Computed values

| compound | system | functional | remark | result |
|---|---|---|---|---|
| amorphous SiO2 with 4.1 OH/nm² | reaction O-SiHMe(OEt)* + H2O → O-SiHMe(OH)* + EtOH (co-reactant's ligand exchange; following O-H* + SiHMe(OEt)2 → O-SiHMe(OEt)* + EtOH; the grafted Si is bonded to one O of the surface), 1.45 nm² cell | r2SCAN+rVV10 | one patch of a glass that a learned potential made | lower bound on the transition state's imaginary frequency 332 cm-1 |
| amorphous InGaZnO4 | O atom (neighbours Ga at 1.82 Å (which has 4 O), Zn at 1.95 Å (4 O), Zn at 1.98 Å (4 O), In at 2.48 Å (5 O)), defect-free, quenched sample 4, 1 eV broadening, energy scale calibrated to ZnO's measured peak | r2SCAN with half a core hole | such values missed their lab check; a learned potential made the glass | onset of the O K-edge absorption (where the cross-section reaches 0.25 Mb) 532.17 eV; centroid of the O K-edge absorption (over 528 to 548 eV) 538.95 eV; peak energy of the O K-edge absorption (1st of 4 peaks) 536.0 eV; peak energy of the O K-edge absorption (2nd of 4 peaks) 538.2 eV; peak energy of the O K-edge absorption (3rd of 4 peaks) 540.2 eV; peak energy of the O K-edge absorption (4th of 4 peaks) 542.3 eV |